Simulation summary

Calculations on substitutional Mg on the Ru site in amorphous Ru<sub>50</sub>Ti<sub>50</sub> (avg. over sites) with RPBE on r2SCAN geometries (remark: the same calculation in r2SCAN missed its lab check; a learned potential made the glass; only 2 sites gave a value; sites were chosen for an easy hop of the host's atom) yield a vacancy-hop activation energy relative to Ru self-diffusion (migration barrier difference minus binding energy) of -0.13 eV.
With PBEsol on r2SCAN geometries, we obtain for substitutional Pd on the Ru site in amorphous Ru<sub>80</sub>P<sub>20</sub> (avg. over sites) (remark: the same calculation in r2SCAN missed its lab check; a learned potential made the glass; sites were chosen for an easy hop of the host's atom) a vacancy-hop activation energy relative to Ru self-diffusion (migration barrier difference minus binding energy) of -0.46 eV.